Simulation summary

With r2SCAN, we obtain for F substituting for O (site 1 of 4) in Sc$_{2}$PbZrO$_{6}$ in Pmn2$_{1}$ (1 in every 24 substituted) a net spin moment of the cell of 1 μB and a largest spin moment on one atom of 0.197 μB.

Calculations on Co substituting for Cd in wurtzite-stannite Cu$_{2}$CdSiS$_{4}$ (1 in every 4 substituted) with PBEsol yield a net spin moment of the cell of 3 μB and a largest spin moment on one atom of 2.019 μB.

With LDA, we obtain for Hg substituting for Ga in Ga$_{2}$S$_{2}$Se in I4$_{1}$md (1 in every 12 substituted) (remark: doubtful: the moment doesn't fit the electron count, so bands are partly filled on this k-mesh) a net spin moment of the cell of 0.769 μB and a largest spin moment on one atom of 0.306 μB.

Calculations on a neutral missing Al atom in delta-lithium aluminium oxide (periodic cell with 40 atoms) with AM05 yield a net spin moment of the cell of 3.001 μB and a largest spin moment on one atom of 0.463 μB.

With optPBE-vdW, we obtain for a neutral missing In atom (next to 4 P) in In$_{2}$Ga$_{4}$P$_{5}$Sb in Cm (periodic cell with 36 atoms) (remark: doubtful) a net spin moment of the cell of 0.449 μB and a largest spin moment on one atom of 0.048 μB.

Calculations on Co substituting for Mo in powellite (calcium molybdenum oxide) (1 in every 4 substituted) with r2SCAN yield a net spin moment of the cell of 3 μB and a largest spin moment on one atom of 1.662 μB.

With vdW-DF-cx, we obtain for Ga substituting for Pb (site 1 of 2) in Pb$_{2}$HfSnO$_{6}$ in R3 (1 in every 6 substituted) a net spin moment of the cell of 1 μB and a largest spin moment on one atom of 0.576 μB.

With r2SCAN, we obtain for Ta substituting for Zr in SrZrO3 in Pnma (1 in 8) (remark: doubtful) a net spin moment of the cell of 0.260 μB and a largest spin moment on one atom of 0.052 μB.